{"compound": "AgCdAlTe3", "space_group": "Cm", "system": "-0.8% biaxial strain in the (001) plane", "method": "PBEsol", "electron effective mass [m_e]": 0.08}
{"compound": "Li3MoO3H3", "space_group": "R3, no. 146", "method": "r2SCAN", "remark": "doubtful", "electron effective mass [m_e]": 4.13}
{"compound": "Cd2Mg6S5Te3", "space_group": "P3m1", "system": "+1% biaxial strain in the (0001) plane", "method": "HSE06", "electron effective mass [m_e]": 0.27}
{"compound": "moissanite-6H (silicon carbide)", "system": "+0.75% shear strain between [1-100] and [11-20]", "measured": "unstrained SiC (6H, P63mc): electron mass 0.61 m_e", "method": "optB88-vdW", "remark": "doubtful", "electron effective mass [m_e]": 0.52}
{"compound": "ZnIn3AsTe4", "space_group": "P1, no. 1", "method": "PBEsol", "electron effective mass [m_e]": 0.06}
{"compound": "Cd4S2SeTe", "space_group": "P3m1, no. 156", "method": "r2SCAN", "electron effective mass [m_e]": 0.11}
{"compound": "AgAlGeS4", "space_group": "I-4", "system": "+2% uniaxial strain along [001], other dimensions held", "method": "vdW-DF-C09", "remark": "doubtful", "electron effective mass [m_e]": 0.91}
{"compound": "carbon dioxide-III", "method": "LDA", "electron effective mass [m_e]": 0.78}
{"compound": "C10H22MnN4O16P4", "space_group": "P-1, no. 2", "system": "at 2.5 GPa", "method": "HSE06", "remark": "doubtful", "electron effective mass [m_e]": 6.63}
{"compound": "C4H4BI3N2", "space_group": "P-1, no. 2", "method": "r2SCAN+rVV10", "electron effective mass [m_e]": 3.24}
{"compound": "SrSnO3", "space_group": "Imma", "system": "+2% biaxial strain in the (100) plane, other dimensions held", "method": "r2SCAN", "electron effective mass [m_e]": 0.32}
{"compound": "BaSr3SeTe3", "space_group": "Amm2, no. 38", "system": "+2% biaxial strain in the (010) plane", "method": "PBEsol", "remark": "doubtful", "electron effective mass [m_e]": 0.36}